Calculated properties

We ran SevenNet-0 (machine-learned potential) on a neutral vacant sodium site (Va_Na) in sodium calcium cobalt hydride (NaCaCoH6) (F-43m) (36-atom cell, from the pure elements) and found that its formation enthalpy is 2.12 eV.